Task: estimate the HSE06 result for GaCa3P3 (Cmce).
Answer: computed band gap 1.3 eV

Task: estimate the HSE06 result for FeRuTe4 (P2/m).
Answer: computed band gap 1.0 eV

Q: What does r2SCAN+rVV10 give for C14H15NO4 (P-1)?
A: The computed band gap is 2.3 eV.

Q: What does HSE06 give for 2H-LiNbSe2 (P63/mmc)?
A: The computed band gap is 1.0 eV.

Task: estimate the r²SCAN result for PuAl3 (R-3m).
Answer: computed band gap 0.0 eV

Q: What does HSE06 give for CdZnS2 (Pmc21)?
A: The computed band gap is 2.6 eV.

Q: What does r²SCAN give for In3Ca4 (R-3)?
A: The computed band gap is 0.0 eV.

Q: What does HSE06 give for yttrium nickelate (P6_3cm)?
A: The computed band gap is 0.4 eV.